At the MS-B86bl level, AuInAs2 in #2 shows an average DOS within approximately ±0.4 eV of the Fermi level of 0.236 states/eV per atom.